r2SCAN+rVV10 gives a surface O atom (bonded to 2 Al; 2.2 Å below the adsorbate-free surface's top heavy atom) beside reacted CF2 (turned into CH2F2O (with H2O from the slab, with no bond to the surface)) on amorphous Al₂O₃ bearing 7.2 OH groups per square nanometer (0.90 nm⁻² coverage) (remark: one small patch, and a learned potential made the glass; the surface is metastable, as it has a lower form; other products may be lower) a shortest O-Al bond distance of 1.73 Å and a largest bonded O–Al distance of 1.74 Å.
r2SCAN+rVV10 predicts that an O atom (bonded to 2 Al and 2 Ru of the surface; one of 2 alike) of reacted O2 (split into 2 × O (on Al and Ru)) on clean RuAl(110) (1.00 nm⁻² coverage) (remark: other products may be lower) has a min. O-Al bond length (to surface) of 1.80 Å, a longest adsorbate–surface O–Al bond of 1.81 Å, a min. O-Ru bond length (to surface) of 2.35 Å, a longest adsorbate–surface O–Ru bond of 2.37 Å and a perpendicular height above the outermost heavy atom of the adsorbate-free substrate of 1.1 Å.